PBEsol predicts that TiNbRu2 [P4/mmm] has a B0 of 246 GPa.